Crystal & System & Functional & Remark & ΔE$_{seg}$ (reference: same defect in bulk WSi$_2$, negative = segregation favored) [eV] \\
\hline
diffusion of the interstitial N along the coincidence interface of tetragonal WSi2(110) with N-terminated TiN(111) & 4:9 coincidence cell, rotation angle 0.2°, TiN strained by 1.2% and 0.4% & r2SCAN & this method missed its lab check; an idealized interface; some host atoms leave their sites in the lowest form & -3.77 \\